Q: What does DFT (r2SCAN) give for monoclinic Rb2CuAsO4 (space group P21/m, monoclinic)?
A: The electrons per atom (filled shells, As 4p) is 1.2, the band centre from the valence band top (filled shells, As 4p) is -5.81 eV, the electrons per atom (filled shells, O 2p) is 5.1 and the band centre from the valence band top (filled shells, O 2p) is -3.64 eV.

Experimentally, NaIO3 (Pnma) has a density of 4.277 g/cm³ (orthorhombic) and a formation enthalpy of -481.79 kJ/mol (298 K).
Q: What does DFT (r2SCAN) give for orthorhombic sodium iodate (NaIO3) (space group Pnma, orthorhombic)?
A: The energy above hull is 0.0 meV/atom, the cohesive energy is 3.13 eV/atom, the density is 4.45 g/cm³ and the formation energy with spin-orbit coupling is -0.944 eV/atom.

Task: estimate the r2SCAN shifted to the HSE06 gap result for orthorhombic NaPdUS3 (space group Cmcm, orthorhombic).
Answer: refractive index at long wavelengths 3.07, electronic permittivity 9.44, refractive index at 589 nm 2.70, birefringence at long wavelengths 0.836, birefringence at 589 nm 0.768 and onset of direct absorption at 1 per μm 1.37 eV

Task: estimate the DFT (r2SCAN) result for BaAcPd2P2 (space group P-3m1).
Answer: reflectance (450 nm) 23 %, reflectance (550 nm) 43 %, reflectance (633 nm) 43 % and reflectance (650 nm) 42 %

Q: What does r2SCAN+rVV10 give for Au2In2Se3S (space group C2)?
A: The gap slope with pressure is -66.3 meV/GPa, the theoretical gap slope with log volume is 2.00 eV, the theoretical least direct gap slope with log volume is 1.32 eV and the hydrostatic bulk modulus is 30.1 GPa.

Q: What does DFT (r2SCAN) give for monoclinic Cs2RbHoF6 (space group P21/c, monoclinic)?
A: The electron mass (at 7° from a) is 0.50 m_e and the electron mass (across that direction) is 0.48 m_e.

Task: estimate the DFT (r2SCAN) result for orthorhombic Sr2CoRh2 (space group Immm, orthorhombic).
Answer: formation energy -0.14 eV per atom

Task: estimate the r2SCAN+rVV10 result for rhombohedral KEuS2 (space group R-3m, rhombohedral).
Answer: magnetisation 0.65 T and spin polarisation at Fermi level 100 %